Simulation summary

| Compound | Symmetry | Case | Functional | Result | lab value |
|---|---|---|---|---|---|
| NaInO2 | R-3m | -2.4% uniaxial strain along [1-100], other dimensions held | r2SCAN | calculated smallest direct gap 2.840 eV | unstrained NaInO2 (R-3m): band gap = 3.9 eV (powder) |
| N6 Zn1 | C2 | -2% isotropic strain within the (001) plane | r2SCAN | calculated smallest direct gap 3.707 eV | - |
| CaGe4O9 | C2 | +0.5% biaxial strain in the (010) plane | r2SCAN-L | calculated smallest direct gap 3.467 eV | - |
| Pb5 S2 Se1 Te2 | I4mm | +2% isotropic strain within the (110) plane | r2SCANh | calculated smallest direct gap 1.365 eV | - |
| C6H14N4O4S2 | P-1 | 0.5 GPa | rVV10 | calculated smallest direct gap 2.261 eV | - |
| Ag3 As1 S4 | Pmn2_1 | +2% isotropic strain within the (100) plane | M06-2X | calculated smallest direct gap 4.389 eV | - |
| Cl5 Cs2 In1 | P4/mmm | uniaxially strained by +1% along [100] | HSE06 | calculated smallest direct gap 4.416 eV; energy relative to the unstrained cell 0.189 meV/atom; uniaxial stress, positive in tension 0.156 GPa | - |
| Sn9Ge3Si8 | C2 | -1% uniaxial strain along [001] | HSE06 | calculated smallest direct gap 0.437 eV | - |